Simulation summary

According to LAK on r²SCAN geometries, a Zn atom (bonded to 5 O; 3.47 Å from the defect) at an O vacancy holding one H (charge +1; as H on metal; the missing O was bonded to 2 Ga and 1 Zn; nearest metals Zn at 1.9 Å, Ga at 2.0 Å, Ga at 3.1 Å, Zn at 3.3 Å and Zn at 3.5 Å) in a-GaZnO (Ga:Zn = 1:1) (remark: such values missed their lab check; a learned potential made the glass) has a ⁶⁷Zn C_Q of 13.4 MHz.

At the HSE06 ΔSCF on r²SCAN geometries level, an O atom (neighbours Ga at 1.89 Å (which has 4 O), In at 2.09 Å (5 O), In at 2.22 Å (5 O), In at 2.30 Å (5 O); 2.52 Å from the defect) at an O vacancy holding one H (charge -1; as H on metal; the missing O was bonded to 1 In and 2 Ga; nearest metals Ga at 1.6 Å, Ga at 1.6 Å, In at 2.3 Å, In at 3.4 Å and Ga at 3.6 Å) in a-InGaO (In:Ga = 1:1) (remark: not checked against measurements; a learned potential made the glass; metals trap two of the electrons, and in HSE06 such forms are almost never as stable as charge +1; without the cell's charged background, about 0.2 eV higher per unit of positive charge) shows an O 1s core-level binding energy shift relative to the O average in the defect-free film of 0.20 eV.

According to RPBE//rev-vdW-DF2, the reaction Si2H6* → 2 SiH3* on Si/Ti-terminated Ti5Si3(0001) (remark: not checked against measurements; the program warned about an electronic state) has a reaction energy with each species adsorbed separately of -1.38 eV.

At the r²SCAN+rVV10//rev-vdW-DF2 level, the reaction Ta(CH3)3Cl2* → Ta(CH3)3Cl* + Cl* on Si-terminated TaSi2(10-12) precovered with 6.5 I per nm² (1.53 nm² cell) (remark: the same calculation in rev-vdW-DF2 missed its lab check on clean surfaces' barriers; the saddle has no imaginary mode on a rigid slab; the surface itself rearranges; the layer rearranges into a higher form than its reference, and a lower one may exist; the search may have missed a lower arrangement of the layer; the saddle is mainly another motion than the bond's breaking) shows a transition-state energy relative to the gas-phase reactant of 1.18 eV.

At the DD-r²SCAN level, Si-site Al complexed with C-site Cl in 4H-carborundum (ground-state structure at each charge state q) (remark: not checked against measurements) shows a relaxation volume ΔV_rel of the +2 charge state, Fermi energy at the valence band edge of 12.4 Å3, a charge-state +2 relaxation volume, Fermi level pinned to the conduction band edge of 13.3 Å3, a biaxial strain coefficient of the formation energy ((001) plane, tensile strain positive) in charge state +2, Fermi energy at the valence-band maximum of -462 meV/% and a strain coefficient of the formation energy for uniaxial stress along [100], tension positive, charge state q = +2, EF = VBM of -184 meV/%.

According to TASK on r²SCAN geometries, anatase TiO2 (I41/amd) doped with H on 0.781% of the O sites (4.6×10²⁰ cm⁻³) (neutral dopants in a periodic supercell, undoped r2SCAN lattice parameters, without SOC) (remark: the same calculation in HSE06 missed its lab check) has an EF relative to the VB edge of 3.238 eV, a m*_opt (electrons) of 0.853 mₑ and a bare free-carrier plasmon energy of 0.860 eV.

According to r²SCAN, an O atom (bonded to 3 In; 3.02 Å from the defect) at interstitial H (charge -1; as H on metal; nearest metals In at 1.8 Å, Zn at 2.0 Å, Ga at 2.7 Å, In at 2.8 Å and Zn at 2.9 Å) in amorphous phase of In-Ga-Zn-O with 3:1:2 cation stoichiometry (remark: such values missed their lab check; a learned potential made the glass; usually not the lowest form at this charge; includes a lasting rearrangement of the glass) has a ¹⁷O NMR quadrupolar coupling parameter C_Q of 5.01 MHz and a quadrupolar asymmetry of 0.70.

At the LAK on r²SCAN geometries level, an O atom (bonded to 3 Ga; 3.17 Å from the defect) at interstitial H (charge -1; as H on metal; nearest metals Ga at 1.7 Å, Zn at 1.7 Å, Ga at 3.0 Å, Ga at 3.1 Å and Ga at 3.2 Å) in a-GaZnO (Ga:Zn = 5:1) (remark: such values missed their lab check; a learned potential made the glass; usually not the lowest form at this charge; includes a lasting rearrangement of the glass) shows a ¹⁷O NMR quadrupolar coupling parameter C_Q of 4.66 MHz.

According to LAK on r²SCAN geometries, an O atom (bonded to 2 In and 1 Ga; 3.57 Å from the defect) at interstitial H (charge -1; as a hydroxyl; nearest metals Zn at 2.5 Å, In at 2.6 Å, In at 2.7 Å, In at 2.7 Å and In at 2.7 Å) in a-InGaZnO4 obtained at a quenching rate of 3 K ps⁻¹ (remark: such values missed their lab check; a learned potential made the glass; metals trap two of the electrons, and in HSE06 such forms are almost never as stable as charge +1; includes a lasting rearrangement of the glass) has a ¹⁷O NMR quadrupolar coupling parameter C_Q of 5.76 MHz.

At the transition-state theory on rev-vdW-DF2//r²SCAN+rVV10 level, the reaction NH3 → NH2* + H* (dissociative adsorption) on bare Ta(110) (1.23 nm² cell) (remark: r2SCAN+rVV10 missed its lab check on barriers) shows a log10 of the rate constant in s⁻¹ from the adsorbed state at 100 °C of 5.8, a log10 of the rate constant in s⁻¹ from the adsorbed state at 200 °C of 7.1, a log10 of the rate constant in s⁻¹ from the adsorbed state at 300 °C of 8.0 and a log10 of the rate constant in s⁻¹ from the adsorbed state at 400 °C of 8.6.

According to HSE, an Al vacancy near the interface of SiO2 on the polar faces of Al0.25Ga0.75N (5.8 Å into the Al0.25Ga0.75N from interface 1, the metal face, (0001), of Al0.25Ga0.75N against SiO2, at a site bonded to 4 N) (remark: one site in one model; a metastable level; a broken-symmetry spin state; this method missed its lab check) has a vertical trap level above EV of Al0.25Ga0.75N, charge state +1 → 0 of 1.31 eV, an E(q = 0, geometry of q = +1) − E(q = 0, relaxed geometry) of 0.40 eV, a vertical trap level above EV of Al0.25Ga0.75N, charge state 0 → +1 of 0.34 eV, an E(q = +1, geometry of q = 0) − E(q = +1, relaxed geometry) of 0.56 eV and a configuration-coordinate difference ΔQ between the +1 and 0 charge states of 2.3 amu^½ Å.

At the r²SCAN ΔSCF level, a Ga atom (with a share of the trapped electrons; neighbours O at 1.88, 1.89 and 1.93 Å; nearest metal Ga at 2.56 Å; 1.65 Å from the defect) at an O vacancy (charge 0; the missing O was bonded to 2 Ga and 1 Zn; nearest metals Ga at 1.4 Å, Ga at 1.6 Å, Zn at 2.4 Å, Ga at 3.1 Å and Ga at 3.3 Å) in a-GaZnO (Ga:Zn = 2:1) (remark: not checked against measurements; a learned potential made the glass) shows a Ga 2p core-level binding energy shift relative to the Ga average in the defect-free film of -0.39 eV.

According to r²SCAN+rVV10, a near-interface N dangling bond back-bonded to three Ga for Si3N4 on polar Al0.25Ga0.75N faces (0.9 Å into the Al0.25Ga0.75N from interface 2, the N face, (000-1), of Al0.25Ga0.75N against Si3N4, total charge 0, reaction: N• + H2 → N-H + H) (remark: one path at one site in one model; not checked against measurements) has an E(separated products) − E(separated reactants) of 0.03 eV.

According to optB88-vdW on rev-vdW-DF2 geometries, an ordered monolayer of the alcohol C12H26O (R-OH → RO* + ½ H2, R = dodecyl) on clean platinum (111) surface (surface density 4.28 molecules per nm², 2 in each cell) (remark: not checked against measurements) has a per-molecule reaction energy ΔEr (from the uncoated surface and gaseous reactant, ΔEr < 0 favorable) of -0.98 eV.

According to HSE, migration of the N interstitial in ZB gallium monoarsenide (path: the lowest for long-range travel, charge -1) (remark: the same calculation in r2SCAN missed its lab check) has a ΔVm (> 0 if the migration barrier rises under compression) of 3.5 Å3, a strain derivative of the migration barrier for biaxial strain in the (001) plane (tensile positive), minimum over orientations of -35 meV/%, a biaxial strain sensitivity of the activation energy for migration, (001) plane, tension positive, signed maximum over orientations of 16 meV/%, a (∂Em/∂ε)_min over orientations, uniaxial stress along [110], tension positive of -34 meV/% and a max. dE_m/dε over orientations (uniaxial stress ∥ [110], tensile ε > 0) of 49 meV/%.

According to rev-vdW-DF2, an ordered monolayer of the thiol C18H38S (R-SH → RS* + ½ H2, R = octadecyl) on clean niobium (110) surface (surface density 5.21 molecules per nm², 2 in each cell) (remark: this kind of calculation missed its lab check) has a SAM thickness (uncoated surface's top atom to molecules' top atom, H atoms excluded) of 23.0 Å.

According to r²SCAN+rVV10//rev-vdW-DF2, splitting of Ir(CH2CHCH2)(CO)3* into Ir(CH2CHCH2)(CO)2* and CO* on the (211) face of iridium with preadsorbed oxygen at 7.7 × 10¹⁴ cm⁻² (surface cell area 1.82 nm²) (remark: the same calculation in rev-vdW-DF2 missed its lab check on clean surfaces' barriers; an adsorbed state may be short-lived; it may split as it lands; the top lies below the separated reactants or products) has an ETS − EIS, with the adsorbed reactant as initial state of -0.16 eV.

At the r²SCAN on r²SCAN+rVV10 geometries level, R3m γ-InSe with 6.25% Si_In (Si concentration 1.1×10²¹ cm⁻³) (3D bulk layered phase, charge-neutral ordered dopants, site bonded to 3 Se and 1 In, upper half of its layer along z, undoped r2SCAN+rVV10 cell, 3m dopant site, no spin-orbit) (remark: the same calculation in HSE06 missed its lab check; another form is close in energy, and other methods may prefer it) shows a theoretical band-gap change ΔEg for jellium electron doping of the pure host to the same carrier concentration of -0.010 eV.

At the r²SCAN on r²SCAN+rVV10 geometries level, the reaction Sn-O + H2O → Sn-OH + H-O of one molecule with one Sn-O bond in amorphous-phase ZnSnO3 (one reaction site selected for a low transition state, bond length 2.02 Å, 5 O on the attacked Sn, 1 Zn and 2 Sn on the leaving O, angles to that bond at O of 117° and 141°) (remark: the same calculation in r2SCAN+rVV10 missed its lab check on reaction energies; a learned potential made the glass; other bonds change too; the search is unsure in glasses with a metal; the energy may include a settling of the glass) shows a reaction energy relative to the gas-phase molecule and the pristine glass (negative = exothermic) of 0.22 eV.

According to HSE, Al-site Cd in wurtzite aluminium nitride in No. 186 (charge 0, spin 1/2, about C3v symmetry, nucleus: N with 4 Al at 1.89 Å, 2.87 Å from the atom with the most spin, mean of 3 alike) has a ¹⁴N A-tensor eigenvalue of smallest magnitude of 0.28 MHz, a nitrogen-14 hyperfine interaction tensor eigenvalue with the middle absolute value of 0.32 MHz, a ¹⁴N hyperfine A-tensor eigenvalue with the largest absolute value of 7.85 MHz and a core-polarization correction to the ¹⁴N Fermi-contact hyperfine coupling of -2.40 MHz.

At the r²SCAN+rVV10//rev-vdW-DF2 level, I loss from SiI2N(C(CH3)(NCH3))(CH3)* to give SiIN(C(CH3)(NCH3))(CH3)* + I* on the Co/Si-terminated (110) facet of CoSi2 (remark: not checked against measurements) shows a reaction energy with each species adsorbed separately of -0.36 eV.

According to RPBE on rescaled r²SCAN geometries, a suspended (111)-oriented film, 1.24 nm in thickness, of titanium disilicide in No. 70 (axes labelled so that a is shortest and c longest, 20-layer slab, both surfaces Si-terminated, cut plane 0.28 Å above the next Si layer, 4.4 O atoms/nm² in an ordered overlayer on the upper surface, T = 300 K, transport along [1-10]) (remark: not checked against measurements; partly reconstructed from the ideal cut) has a ballistic conductance per unit width of 6.74 G₀/nm, a ballistic electrical conductance divided by cross-section area of 0.417 ×10¹⁵ S/m², a bulk-normalized ballistic conductance per area of 0.680 and a (σ/τ)/(σ/τ)_bulk at equal constant τ of 0.339.

At the rev-vdW-DF2 level, inward diffusion of H at the Rh(100) surface (the most weakly bound atom of an adsorbed layer of 15.5 H atoms/nm² (9 per cell), with the others left on the surface, from its most stable site on the surface to that up to 2.15 Å deep) (remark: not checked against measurements) shows an overall energy barrier without zero-point correction of 0.89 eV, a ΔE_ZPE (transition state minus initial state) of -0.01 eV and a pre-exponential factor at 300 °C of 8.5e+12 s⁻¹.

At the rev-vdW-DF2 level, SiH2Cl2* → SiHCl2* + H* on Ni/Si-terminated NiSi(111) with 1.9 (Cp) per nm² already adsorbed (surface cell area 1.54 nm²) (remark: this method missed its lab check on clean surfaces' barriers; getting through the layer probably has a higher barrier; no saddle, as the path falls straight to the products; the top lies below the separated reactants or products) shows a proposed-path peak energy vs. separately adsorbed products of 1.35 eV and an E_max(proposed path) − E(gas-phase reactant) of -0.47 eV.